formula  symmetry  system  method  remark  result
IrSi  Pnma  N migration by the interstitial mechanism, at the highest saddle for diffusion along [010], N next to 2 Si  r2SCAN  -  energy ħω of the lower of the two N modes transverse to the diffusion path (frozen lattice) 45 meV; higher vibrational energy ħω of N perpendicular to the migration path (host atoms fixed) 121 meV
an isolated pair of neutral Ne and Rb atoms  -  lowest electronic state found, head-on collision, by centre-of-mass energy  scalar-relativistic MP2  not checked against measurements  minimum interatomic separation R_min in a collision at 1 eV 2.154 Å; minimum interatomic separation R_min in a collision at 3 eV 1.866 Å; minimum interatomic separation R_min in a collision at 10 eV 1.545 Å; minimum interatomic separation R_min in a collision at 30 eV 1.230 Å; minimum interatomic separation R_min in a collision at 100 eV 0.906 Å; minimum interatomic separation R_min in a collision at 300 eV 0.681 Å
hydroxylated m-ZrO2(-111) surface (4.5 bridging OH/nm²)  -  reaction O-H* + HfCl4 → O-HfCl3* + HCl at a full inhibitor layer of (dimethylamino)trimethylsilane (bound by SiMe3(NMe2) + H* → SiC3H9* + C2H7N; 3.0 per nm²), 1.33 nm² surface unit cell, gas-phase pressure of 10 Pa  transition-state theory on r2SCAN+rVV10  not checked against measurements; a higher saddle may lie on the way; from a constrained structure, not a true saddle; the separated products may be too high; the true top may be higher; with estimated vibrations  log10 of the net turnover frequency in s⁻¹ at 150 °C, neglecting competing reactions -20.3; log10 of the net turnover frequency in s⁻¹ at 250 °C, neglecting competing reactions -15.9; log10 of the net turnover frequency in s⁻¹ at 350 °C, neglecting competing reactions -13.0
HfO2(-111) (monoclinic, hydroxylated, terminal OH 2.3/nm², bridging OH 2.3/nm²)  -  band of the O-H stretch of hydrogen-bonded OH bonded to two Hf (3 modes per cell) at the reacting site before the step O-H* + HfI4 → O-HfI3* + HI, 1.3 nm² surface cell  r2SCAN+rVV10  not checked against measurements  IIR per cell (E ⊥ surface) 120 km/mol
amorphous mixed oxide of indium, gallium and zinc in the atomic proportions 2:1:1  -  Ga atom (bonded to 5 O; 3.95 Å from the defect) at an O vacancy holding two H (charge +2; as one H on metal and a hydroxyl; the missing O was bonded to 3 In and 1 Zn; nearest metals Zn at 1.8 Å, In at 2.1 Å, In at 2.4 Å, In at 2.4 Å and Ga at 3.8 Å)  r2SCAN  such values missed their lab check; a learned potential made the glass  ⁷¹Ga C_Q 18.8 MHz; electric-field-gradient (EFG) asymmetry η 0.34
Si-doped InAs (F-43m, 6.25% of In sites substituted, 1.1×10²¹ cm⁻³)  -  periodically repeated neutral impurity, at the pure host's r2SCAN+rVV10 lattice constants, SOC not included  HSE06 on r2SCAN geometries  not checked against measurements; the sampled k-points may miss some valleys  Fermi level relative to the conduction band minimum 1.490 eV
molybdenite (MoS2)  P6_3/mmc  Ta in an interstitial position (Ta_i)  DD-RSH-CAM  a lower state may be missing; a less sure level; a charge may not be stable; this method missed its lab check on levels  zero-phonon line for hole capture in charge state +1 1.03 eV; dFC (hole capture, initial charge state +1) 0.06 eV; peak photon energy emitted if hole capture by the +1 charge state is radiative 0.97 eV; emission bandwidth at 300 K for hole capture by a center of charge +1 0.13 eV
clean (110) surface of RuAl  -  surface Ru atom (bonded to 6 Al and 4 Ru, and to C of the adsorbate; 0.1 Å above the adsorbate-free surface's top heavy atom) beside intact adsorbed CO, areal coverage of 1.00 per square nanometer  RPBE ΔSCF on r2SCAN+rVV10 geometries  its lab check passed, but had no case like this; its calibration, in a metal, may not carry over  Fermi-referenced Ru 3d5/2 XPS binding energy calibrated to a single measured peak 279.25 eV
Si  Fd-3m  Ag interstitial at the 30° Shockley partial dislocation, Burgers vector 1/6⟨112⟩, line along ⟨110⟩, glide plane (111), core structure: glide set, with its core atoms paired along the line, one defect per 15.4 Å of line  r2SCAN  -  nearest-neighbor distance of Ag in bulk, q = +1 2.5 Å; Löwdin atomic charge on Ag in the bulk (q = +1) 0.88 e
gas-phase ligand exchange WH2Cp2 + AlH3 → WH3Cp + AlH2Cp  -  -  transition-state theory with Eckart tunneling on r2SCAN-D4//ωB97X-D3(BJ)  not checked against measurements; in ωB97M-V at 300 °C it's limited by the products' separation, so only an upper bound; a ground state's spin is unsure; one step's saddle wasn't found in DFT; needs a change of spin, so may be far slower; strong spin-orbit coupling is left out  common logarithm of the limiting high-pressure second-order rate constant in cm³/(molecule·s) at 100 °C via the singlet pathway -36.8; common logarithm of the limiting high-pressure second-order rate constant in cm³/(molecule·s) at 200 °C via the singlet pathway -30.0; common logarithm of the limiting high-pressure second-order rate constant in cm³/(molecule·s) at 300 °C via the singlet pathway -25.5; common logarithm of the limiting high-pressure second-order rate constant in cm³/(molecule·s) at 400 °C via the singlet pathway -22.4
SiF2I* → SiF2* + I* on the Si-terminated Mo3Si(110) surface  -  -  RPBE//rev-vdW-DF2  -  energy barrier for the surface reaction from the adsorbed initial state 0.27 eV
beta-Ga2O3  -  C-N pair (CO–NO), charge 0, spin 1/2, on the O site with 3 Ga at a mean 1.87 Å and the O site with 3 Ga at a mean 1.87 Å, about Cs symmetry, nucleus: Ga with 4 O at 1.84 to 1.87 Å, 4.75 Å from the atom with the most spin, mean of 2 alike  DD-PBE0 on HSE06 geometries  this charge is never the stable one; the isotropic part lacks core polarization  ⁶⁹Ga isotropic hyperfine coupling 13.1 MHz; ⁶⁹Ga anisotropic hyperfine parameter b (A∥ = a + 2b) 1.44 MHz
transfer of one hydrogen atom from NH3* to the surface, leaving NH2*, on Ru(0001) initially covered with 1.3 EtCp groups/nm²  -  supercell area of 1.59 nm²  harmonic transition-state theory on rev-vdW-DF2  this method missed its lab check on clean surfaces' barriers; any barrier to entering the layer is left out  common logarithm of the reaction probability per surface collision from the gas phase at 300 °C, layer blocking not included -3.7
amorphous phase of Na2Si2O5  -  reaction Si-O + H2O → Si-OH + H-O of one molecule with one Si-O bond, single site picked for low TS energy, d(Si–O) = 1.57 Å, attacked Si coordination 4 O, leaving O coordination 1 Si + 3 Na, angles to the bond at that O = 119°, 119°, 120°  rev-vdW-DF2 on r2SCAN+rVV10 geometries  not checked against measurements; a learned potential made the glass; other bonds change too; the search is unsure in glasses with a metal  pre-reactive complex energy relative to the separated reactants (free molecule and empty glass) -1.03 eV
conversion of adsorbed Hf(NH)I3 to adsorbed Hf(HI)NI2 on the Hf/N-terminated HfN(100) surface  -  -  harmonic transition-state theory on r2SCAN+rVV10//rev-vdW-DF2  the same calculation in rev-vdW-DF2 missed its lab check on barriers; the program warned about an electronic state  log10 kf(200 °C) in s⁻¹ -22.8; log10 kf(300 °C) in s⁻¹ -16.4; log10 kf(400 °C) in s⁻¹ -11.9; log10(k_rev/s⁻¹) at 300 °C 10.8
polar orthorhombic (Pca21) Hf0.5Zr0.5O2 with Y on 12.5% of the cation sites and compensating vacancies on 3.12% of the O sites  -  stress-free, one quasi-random Hf14Zr14Y4O62 cell, lowest unconstrained path found for polarization reversal in 32 formula units  r2SCAN  not checked against measurements  ΔEsw (switching barrier) 66.1 meV per formula unit